First-principles data

Calculations on Cu2RhO2F (Pnma) with r²SCAN yield a volume of 12.3 Å³ per atom.
Calculations on Sc3Nb2Ge3 (P63/mcm) with r²SCAN yield a volume of 18.5 Å³ per atom.
Calculations on intermetallic SrRhAl (P4/nmm, tetragonal) with r²SCAN yield a density of 5.08 g/cm³, an energy above competing phases of 145 meV/atom, a cohesive energy of 4.24 eV/atom and a states at Fermi level of 0.57 per eV per atom.
Calculations on yttrium silicide (Y5Si2) (C2/m, monoclinic) with r²SCAN yield a formation energy of -0.32 eV per atom.
With G0W0 from HSE06 with spin-orbit coupling, we obtain for GeSb2Po2Se2 (R-3m) (start: HSE06) a margin of the class by G0W0 of 0.30 eV, an inversion energy by G0W0 (negative if inverted) of -0.30 eV and a lasting inversion energy by G0W0 of -0.30 eV.
Calculations on copper oxide (Cu3O4) (P-1, triclinic) with r²SCAN (remark: the magnetic order is undecided) yield a largest atomic moment of 0.35 μB, a magnetisation of 0.14 T, a size of the spin polarisation at Fermi level of 63 % and a lead of parallel spins over the best other order of 0.0 meV per magnetic atom.
With diffusion Monte Carlo on cohesion (with LDA's fixed nodes), we obtain for ScBeCF (P63mc, hexagonal) a cohesive energy by diffusion Monte Carlo of 5.52 eV per atom.
Calculations on NdFeTe3 (Pnma) with r2SCAN+rVV10 (remark: 4f moments left out; the magnetic order is undecided) yield a net magnetic moment of 0.61 μB per atom.
Calculations on γ-FeO(OH) (Cmc21) with r2SCAN+U+rVV10 yield a theoretical band gap of 2.30 eV.
With r2SCAN+U, we obtain for vanadium dioxide(B) (C2/m, monoclinic) a density of 4.04 g/cm³ and a states at Fermi level of 0.25 per eV per atom. Experiment gives VO2 (C2/m) a density of 4.05 g/cm³ (VO2(B)).
Calculations on Ba2AlSi2O7Cl (P4bm) with HSE yield a theoretical band gap of 6.52 eV.
Calculations on Al2Mo4O9 (P-3c1) with r2SCAN+U yield a bulk modulus of 216 GPa.
With GGA-PBEsol, we obtain for an intermetallic YNi2Pd4(1 5 1) slab (Cmmm, orthorhombic) a work function of 4.35 eV.
With HSE, we obtain for potassium ferrite (Pna21, orthorhombic) a theoretical least direct gap of 4.78 eV, a density of 3.24 g/cm³ and an energy above competing phases of -79 meV/atom.
Calculations on copper aluminum oxide (CuAl3O5) (P21/m, monoclinic) with r²SCAN yield a formation energy of -2.83 eV per atom.
Calculations on silver aluminum sulfide (Ag5AlS4) (P21, monoclinic) with r2SCAN+rVV10 yield a theoretical band gap of 1.28 eV.
With r2SCAN+U, we obtain for Cr2GeO5 (C2/c) a formation energy of -2.15 eV per atom.
Calculations on Ni4B3 (C2/c) with r2SCAN+DMFT at 600 K with a fixed double counting, paramagnetic yield a paramagnet's gap by DMFT of 0.0 eV, a mass enhancement by DMFT of 1.24, an electronic heat capacity coefficient γ by DMFT, per formula unit of 7.1 mJ/(mol K²), a largest instantaneous local moment along one axis by DMFT of 1.03 μB and a paramagnet's largest lasting local moment along one axis by DMFT of 0.05 μB.
Calculations on a B20 chromium monosilicide(2 1 0) slab with r²SCAN yield a surface energy of 2.06 J/m².
With r²SCAN, we obtain for the (1 1 0) facet of neodymium titanium vanadium oxide (Nd2TiVO6) (C2/c, monoclinic) (remark: perhaps lowered by a distortion) a surface energy of 1.37 J/m².
With r2SCAN+rVV10, we obtain for As3F (P-3) a density of 4.15 g/cm³, an energy above competing phases of 30 meV/atom and a cohesive energy of 3.25 eV/atom.
Calculations on silver aluminum oxide (I-4m2, tetragonal) with r²SCAN yield a shear modulus of 25 GPa and a Young's modulus of 69 GPa.
Calculations on silver metagermanate (Cmc21, orthorhombic) with r²SCAN yield an electronic permittivity by r2SCAN of 5.29.
With r²SCAN, we obtain for gadolinium tantalum boride (GdTaB4) (P6/mmm, hexagonal) a largest atomic moment of 7.02 μB, a magnetisation of 0.00 T, a size of the spin polarisation at Fermi level of 0.00 % and a lead of parallel spins over the best other order of -6 meV per magnetic atom.